## vacuum-separated HfO$_2$ (001) slab containing 6 cation planes and constructed from the non-centrosymmetric orthorhombic structure (space group Pca2_1), polar c axis, 1 O replaced by 2 F apiece on each surface per 26 Å² cell, faces labeled by the as-cut polarization
HSE06 on r2SCAN+rVV10 geometries results
remark: not checked against measurements
parent-crystal ΔE vs. bulk monoclinic (P21/c): 72.4 meV per cation

## vacuum-separated Hf$_{0.5}$Zr$_{0.5}$O$_2$ (111) slab containing 5 cation planes and constructed from the non-centrosymmetric orthorhombic structure (space group Pca2_1), c-axis polarization, alternating hafnium and zirconium planes, HF uptake of 1 per 45 Å² per side
one-shot HSE06 on r2SCAN+rVV10 orbitals and geometries results
remark: not checked against measurements
parent-crystal ΔE vs. bulk monoclinic (P21/c): 66.1 meV per cation

## t-ZrO$_2$ (112) slab in vacuum (P42/nmc, 8 cation layers), Miller indices referred to a 3.6 × 3.6 × 5.2 Å cell, 3 H$_2$O adsorbed per 37 Å² surface cell on each side
LDA on r2SCAN+rVV10 geometries results
remark: not checked against measurements
parent-crystal ΔE vs. bulk monoclinic (P21/c): 54.7 meV per cation